DFT results

Ti (10$\bar{1}$0)/BaTe$_2$ (100) junction | r2SCAN+rVV10 (remark: this method failed a lab check: work of separation) | work of separation 2.48 J/m²
1L-HfSe$_2$/1L-Mo$_{0.25}$W$_{0.75}$Te$_2$ | r2SCAN+rVV10 with HSE06 band edges (remark: unreliable, as it has next to no gap) | electron barrier from the lower sheet into the upper -1.05 eV
cubic GaN (110)/CaZrO$_3$ (100) junction | r2SCAN+rVV10 | work of separation 2.31 J/m² | shortest distance across 1.85 Å | interface dipole 0.855 eV
Ta/InAlP$_2$ (110) interface | DFT (r2SCAN) | interface energy -0.262 J/m²
Nb$_4$AlC$_3$ (0001)/AgGaSe$_2$ (110) junction | r2SCAN+rVV10 (remark: this method failed a lab check: work of separation) | work of separation 2.61 J/m²
V$_2$AlC (0001)/Al (111) junction | r2SCAN+rVV10 | work of separation 5.00 J/m² | shortest distance across 2.69 Å | contact potential 0.909 eV
P63/mmc CrSb(10-10) on F-43m GaP(100) | r2SCAN+rVV10 with HSE06 band edges (remark: this method failed a lab check: a barrier's change between two metals on one substrate) | electron barrier 1.37 eV | hole barrier 0.841 eV
Mo$_3$Ge (100)/MgAu (100) junction | r2SCAN+rVV10 | work of separation 2.86 J/m² | shortest distance across 2.57 Å | contact potential -0.725 eV
Cu (100) contact to ZnSiN$_2$ (010) | r2SCAN+rVV10 with HSE06 band edges (remark: this method failed a lab check: a barrier's change between two metals on one substrate) | electron barrier 2.40 eV | hole barrier 2.48 eV
MgTa on a-Al$_2$O$_3$ | DFT (r2SCAN) (remark: a learned potential made the glass) | work function of the parted electrode 3.38 eV | unrelaxed work of separation 1.75 J/m²
Al (110) contact to LaGaO$_3$ (100) | r2SCAN+rVV10 with HSE06 band edges (remark: this method failed a lab check: a barrier's change between two metals on one substrate) | electron barrier 1.94 eV | hole barrier 3.56 eV
P6/mmm TaB2(10-12) on Pbcm PbO(100), fit 2 | r2SCAN+rVV10 | shortest distance across 1.85 Å | interface dipole 1.46 eV
F-43m BN(100) on I4/mmm Ba2ZrO4(001) | r2SCAN+rVV10 | work of separation 1.54 J/m² | shortest distance across 1.39 Å | interface dipole 3.44 eV
Im-3m Ta(110) on Fm-3m MgS(100), fit 2 | r2SCAN+rVV10 (remark: this method failed a lab check: work of separation) | work of separation 1.43 J/m²
I4/mmm Sm2O2Te(101) on Fd-3m Si(110), fit 4 | r2SCAN+rVV10 | work of separation 0.880 J/m² | shortest distance across 1.65 Å | interface dipole -1.98 eV
BaNbO$_3$ (110)/body-centered cubic W (110) junction, coincidence cell 4 | r2SCAN+rVV10 | work of separation 2.24 J/m² | shortest distance across 1.97 Å | contact potential -1.72 eV